Calculated properties

PBEsol predicts that Rh4Ni in R-3m has a D(E) averaged from about 0.2 eV below to about 0.2 eV above E_F of 1.440 states/eV per atom, a spin polarization near E_F of -12.99 %, a G_Hill of 155.8 GPa, a VRH-averaged elastic modulus E of 394.0 GPa, a c11 of 518.0 GPa and a c12 of 178.8 GPa. MACE-MPA-0 (machine-learned potential) predicts that orthorhombic In5AlAs3Sb3 in Amm2 (remark: without LO-TO splitting) has a highest optical phonon frequency at Γ of 187 cm^-1.